[HSE06] Cu₂SiS₃ (space group Cmc2₁): formation energy per atom = -0.6 eV atom⁻¹